DFT results

Task: estimate the transition-state theory on rev-vdW-DF2//r2SCAN+rVV10 result for the ligand transfer F* + Al(C2H5)3 → C2H5* + AlF(C2H5)2, which hands C2H5 to a top Si atom (originally bonded to 3 O and 1 F) on a-SiO2 surface, F surface density 4.1 nm⁻² (1.45 nm² cell) (remark: r2SCAN+rVV10 missed its lab check on barriers; a higher saddle may lie on the way; one patch of a glass that a learned potential made; the surface is metastable, as it has a lower form).
Answer: log10 of the rate coefficient in s⁻¹ for crossing the activation barrier from the adsorbed state, 150 °C 1.6, log10 of the rate coefficient in s⁻¹ for crossing the activation barrier from the adsorbed state, 250 °C 3.6 and log10 of the rate coefficient in s⁻¹ for crossing the activation barrier from the adsorbed state, 350 °C 4.9